rhombohedral MgSn2Bi2 (No. 166) by HSE06 → mean atomic volume 30 Å^3/atom
trigonal W5MoN6 (No. 156), -2% biaxial strain in the (0001) plane by r²SCAN → unit-cell edge length a 2.848 Å, unit-cell edge length c 19.44 Å, ρ 13.37 g/cc, mean nearest-neighbour distance 1.999 Å, shortest bond length from N to its first coordination sphere 1.983 Å, maximum first-shell N–neighbour separation r_max 2.066 Å
Cu2HgSiS2TeSe (P1), -4.5% biaxial strain in the (001) plane by PBEsol → mean atomic volume 21 Å^3/atom
Sn7S2SeTe4 (R3m) by SevenNet-l3i5 (machine-learned potential) → modulus of rigidity (Hill average) 10.85 GPa, Young's modulus (Voigt–Reuss–Hill average) 29.39 GPa, elastic stiffness c11 64.46 GPa, elastic stiffness c12 25.67 GPa, elastic stiffness c13 25.74 GPa, elastic stiffness c33 35.00 GPa
rhombohedral Co5Pd3 (No. 160) by EAM (force field) (remark: without LO-TO splitting) → highest Γ-point phonon frequency 301 cm^-1
trigonal SrMnSO6 (No. 149) by LDA → largest single-site spin moment (m_max) 2.579 Bohr magnetons, magnetocrystalline anisotropy energy E_MCA (positive favors an easy axis) 0.019 meV/atom, volumetric magnetocrystalline anisotropy K_mc (positive for easy axis, negative for easy plane) 0.255 MJ/m³, orbital magnetic moment μ_L of the most magnetic species -0.010 Bohr magnetons
LiBrF6 (R-3m) by PBEsol → electron band mass 2.62 mₑ
orthorhombic Cu3AsS3Se (No. 38) by PBEsol → formation energy -0.2 eV/atom